Simulation summary

* rhombohedral WCo3Si4 (space group R3, #146): LDA (VWN) density of states N(E) averaged over approximately EF ± 0.2 eV 0.731 states/eV per atom
* monoclinic Ca2La2Pd2CuAg (space group Cm, #8), P = 1.5 GPa: PBEsol density of states N(E) averaged over approximately EF ± 0.2 eV 0.680 states/eV per atom
* hexagonal scandium phosphide (ScP) (space group P-6m2, #187), uniaxial strain ∥ [11-20]: -3%: rSCAN density of states N(E) averaged over approximately EF ± 0.2 eV 0.084 states/eV per atom
* trigonal PdAu2InBi (space group P3m1, #156): r2SCAN density of states N(E) averaged over approximately EF ± 0.2 eV 0.405 states/eV per atom
* monoclinic TaPtS2Se2 (space group P2/m, #10), P = 4 GPa: r2SCAN+rVV10 density of states N(E) averaged over approximately EF ± 0.2 eV 0.533 states/eV per atom
* HfTiCoIn (space group P4mm), +2% uniaxial strain along [110]: SOGGA density of states N(E) averaged over approximately EF ± 0.2 eV 1.196 states/eV per atom, mean magnitude of the group velocity on the Fermi surface 2.141 10⁵ m/s, maximum local spin moment 0.000 μB
* trigonal TiAgB (space group P-3m1, #164): r2SCAN density of states N(E) averaged over approximately EF ± 0.2 eV 0.468 states/eV per atom
* hexagonal zirconium monotelluride (ZrTe) (space group P-6m2, #187), uniaxial strain ∥ [11-20]: +1.2%: r2SCAN density of states N(E) averaged over approximately EF ± 0.2 eV 0.146 states/eV per atom, strain energy per atom 0.940 meV/atom, σ_uniaxial (tensile > 0) 1.109 GPa